Simulation summary

With r2SCAN+D3(BJ)-ATM, we obtain for a neutral H interstitial in Cd7Se2Te5 (R3m) (42-atom cell) (remark: doubtful: the moment doesn't fit the electron count, so bands are partly filled on this k-mesh) a cell spin magnetic moment of 0.778 μ_B and a highest spin magnetic moment among all atomic sites of 0.056 μ_B.

Calculations on a sheet of ordered Hf₀.₇₅Zr₀.₂₅Se₁.₅Te₀.₅ (Cm, no. 8) (1-layer-thick film) with HISS+SOC yield an electron affinity of 4.79 eV.

Calculations on neutral Sb on the In site in Ni₆In₂BiSb (P6̄m2, no. 187) (30-atom host supercell, chemical potentials taken from the elemental phases) with DFT (PBEsol) yield a defect formation enthalpy ΔHf of -0.36 eV.

Calculations on Hf₃N₄ (R3̄m, no. 166) with HSE03 yield a calculated energy band gap of 1.79 eV. In experiments on Hf3N4 (cubic (c-Hf3N4), I-43d), the band gap is 1.8 eV.

Calculations on Bi substituting for Si (site 6 of 7) in Si7C3Ge4 (P1) (1 in 14) with DFT (PBEsol) yield a ΔE_sub of 1.78 eV.

With hybrid DFT (HSE06), we obtain for the (0001) surface of BaMg3 (P63/mmc) (10.7 Å film) a work function of 3.15 eV.

With DFT (r2SCAN), we obtain for Ba2SrZn3O6 (C2) a K0 of 95 GPa.

Calculations on CdZn₂Se₂Te (P3m1, no. 156) with HISS+SOC yield a calculated energy band gap of 1.51 eV.

Calculations on neutral N in an interstitial position in Y₂Pt₃AlSi₄ (P4̄m2, no. 115) (30 atoms/cell) with BLYP yield a density of electronic states g(E) within roughly 0.4 eV on either side of the Fermi level of 0.317 states/eV per atom.

With vdW-DF3-opt1, we obtain for cubic BaSnO₃ (Pm3̄m, no. 221) a K0 of 148 GPa. As measured, it has a bulk modulus of 146 GPa (cubic, ceramic).

With TPSS, we obtain for ordered AgBS₀.₅Se₁.₅ (P1, no. 1) an optical absorption threshold at 10 per micron of 2.666 eV, a reflectivity R(λ = 589 nm) of 29.88 %, a n at 589 nm of 3.411, a k at 589 nm of 0.030, a n at 193 nm of 2.159 and a k at 193 nm of 1.926.

Calculations on Be on the Se site (site 1 of 2) in γ-InSe (substitution level 1/14) with HSE06+D3(BJ) yield a calculated E_LUMO − E_HOMO of 0.662 eV, a cell spin magnetic moment of 2 μ_B and a highest spin magnetic moment among all atomic sites of 0.413 μ_B.

Calculations on a neutral vacancy on the N sublattice (site 2 of 2) in Zr₃Mo₃N₄ (R32, no. 155) (40-atom host supercell, chemical potentials taken from the elemental phases) with MACE-MPA-0 (machine-learned potential) yield a defect formation enthalpy ΔHf of 2.53 eV.

With hybrid DFT (HSE06), we obtain for Y₃PAs₂ (C2/m, no. 12) a density of electronic states g(E) within roughly 0.4 eV on either side of the Fermi level of 0.068 states/eV per atom.

Calculations on neutral H in an interstitial position in Y₂SnC (R3̄m, no. 166) (28 atoms/cell) with SCAN+rVV10 yield a density of electronic states g(E) within roughly 0.4 eV on either side of the Fermi level of 0.289 states/eV per atom.

With DFT (PBEsol), we obtain for MgAg₂TiSe₄ (I4̄, no. 82) a lowest optical phonon frequency at Γ (imaginary shown as negative) of 22.76 cm⁻¹.

With DFT (r2SCAN), we obtain for RbTl₂NbSe₄ (I4̄2m, no. 121) an optical absorption threshold at 10 per micron of 2.600 eV, a reflectivity R(λ = 589 nm) of 25.67 %, a n at 589 nm of 3.054, a k at 589 nm of 0.000, a n at 193 nm of 1.162 and a k at 193 nm of 1.806.

Calculations on Zr7C2N5 (C2/m) with hybrid DFT (HSE06) yield a density of electronic states g(E) within roughly 0.4 eV on either side of the Fermi level of 0.232 states/eV per atom.

Calculations on a neutral In vacancy in AgInGeSe4 (I-4) (35-atom cell) with hybrid DFT (HSE06) (remark: doubtful) yield a calculated largest Eg near the Fermi energy of 1.028 eV. Experimentally, undoped AgInGeSe4 (tetragonal) has a band gap of 1.58 eV.

Calculations on Bi on the Si site in Sc₅Si₃ (P6₃/mcm, no. 193) (substitution level 1/12) with PET-OMat-S (machine-learned potential) yield a ΔE_sub of 0.76 eV.

Calculations on a sheet of CoTeI (P2₁/m, no. 11) (2L) with DFT (LDA) yield a calculated minimum direct energy gap of 0.593 eV.

Calculations on the (100) surface of AuCu8 (I4/mmm) (11.6 Å film) with EAM (force field) yield a surface energy γ of 1.55 J/m².

Calculations on Ca2Zn3 (P4/mbm) with DFT (r2SCAN) yield a density of electronic states g(E) within roughly 0.4 eV on either side of the Fermi level of 0.655 states/eV per atom.

With PBEsol+DMFT, we obtain for AgMnBr₃ (C2/m, no. 12) a maximum dynamically screened moment of a d shell in the paramagnetic state of 4.879 μ_B and a maximum instantaneous local moment of a d shell of 4.891 μ_B.

With DFT (PBEsol), we obtain for Cu substituting for Co (site 3 of 5) in Co5Pd3 (R3m) (20% Cu) a density of electronic states g(E) within roughly 0.4 eV on either side of the Fermi level of 1.064 states/eV per atom, a spin polarization near EF of -62.79 %, a cell spin magnetic moment of 8.006 μ_B and a highest spin magnetic moment among all atomic sites of 1.946 μ_B.

Calculations on Co on the Ni site in ZrNiSi₂ (Cmcm, no. 63) (substitution level 1/8) with HISS yield a density of electronic states g(E) within roughly 0.4 eV on either side of the Fermi level of 0.164 states/eV per atom.

With DFT (r2SCAN), we obtain for the (100) surface of CaRh2GaGe (P4/nmm) (6.2 Å film) an average distance from each atom to its closest neighbor of 2.553 angstrom, a z_max − z_min of the slab's atomic positions of 4.342 angstrom and a closest atom–atom distance of 2.391 angstrom.

With DFT (r2SCAN), we obtain for the (001) face of La₂NTe (P4/nmm, no. 129) (9.3 Å thick layer) a surface energy γ of 0.36 J/m².

Calculations on neutral Rh on the Zn site (site 2 of 2) in Rh₄CuZn₃ (I4/mmm, no. 139) (32 atoms/cell) with DFT (r2SCAN) yield a density of electronic states g(E) within roughly 0.4 eV on either side of the Fermi level of 0.990 states/eV per atom.

Calculations on the (101) face of V₅Cr₄Ni (P4/mmm, no. 123) (11.3 Å thick layer) with DFT (PBEsol) yield a surface energy γ of 3.34 J/m².

With N12-SX, we obtain for In on the Sn site (site 1 of 3) in ZrSn₃S₈ (P3m1, no. 156) (substitution level 1/9) a calculated largest Eg near the Fermi energy of 1.685 eV, a calculated E_LUMO − E_HOMO of 0.000 eV, a cell spin magnetic moment of 1 μ_B and a highest spin magnetic moment among all atomic sites of 0.114 μ_B.

Calculations on the (010) surface of ZrNiGe (Pnma) (3.9 Å film) with DFT (r2SCAN) yield an average distance from each atom to its closest neighbor of 2.457 angstrom, a z_max − z_min of the slab's atomic positions of 2.452 angstrom and a closest atom–atom distance of 2.455 angstrom.